amorphous Ta2O5, Lu on Ta's site, mean over sites; HSE06 hybrid DFT (remark: this method missed its lab check; a learned potential made the glass); vertical level above valence band (charge -1 to -2) 3.53 eV; vertical level below conduction band (charge -1 to -2) 1.35 eV
a-In₂O₃–ZnO–Al₂O₃ (43.8 mol% In₂O₃, 43.8 mol% ZnO, 12.5 mol% Al₂O₃); r2SCAN+rVV10 (remark: a learned potential made the glass); Cahill-Pohl minimum thermal conductivity at 300 K 0.93 W/(m K); Cahill-Pohl minimum thermal conductivity at high temperature 1.0 W/(m K); longitudinal speed of sound 5.12 km/s; transverse speed of sound 2.54 km/s
amorphous Si71P15Mg14 oxide; r2SCAN+rVV10 (remark: a learned potential made the glass); harmonic heat capacity (100 K) 0.271 J/(g K); harmonic heat capacity (150 K) 0.424 J/(g K); harmonic heat capacity (200 K) 0.553 J/(g K); harmonic heat capacity (250 K) 0.660 J/(g K); harmonic heat capacity (300 K) 0.749 J/(g K); harmonic heat capacity (400 K) 0.885 J/(g K)
a-Ge₃₂As₃₂Te₃₆ (at.%); r2SCAN+rVV10 (remark: a learned potential made the glass); density 5.275 g/cm³; Young's modulus 30.880 GPa; mean coordination 2.987; mean bond length 2.586 Å; formation energy 0.082 eV/atom
a-Ta₂O₅–Bi₂O₃–ZnO–Al₂O₃ (53.2 mol% Ta₂O₅, 22.9 mol% Bi₂O₃, 16.5 mol% ZnO, 7.3 mol% Al₂O₃); r2SCAN+rVV10 (remark: a learned potential made the glass); density 7.74 g/cm³
a-Si₀.₉₅Al₀.₀₅O₀.₇₉N₀.₇₉; r2SCAN+rVV10 (remark: a learned potential made the glass); mean Born charge (Al) 2.83 e; mean Born charge (N) -2.22 e; mean Born charge (O) -1.87 e; mean Born charge (Si) 3.25 e
a-As₄₀Se₄₀Te₂₀; r2SCAN+rVV10 (remark: a learned potential made the glass; this method failed its lab check; its conductivities tend to be low); Allen-Feldman thermal conductivity (600 K) 0.141 W/(m K)
a-Ge₂₅Sb₅Te₅₃S₁₇ (at.%); r2SCAN+rVV10 (remark: a learned potential made the glass; its conductivities tend to be high); Cahill-Pohl minimum thermal conductivity at 300 K 0.26 W/(m K); Cahill-Pohl minimum thermal conductivity at high temperature 0.27 W/(m K); longitudinal speed of sound 2.32 km/s; transverse speed of sound 1.28 km/s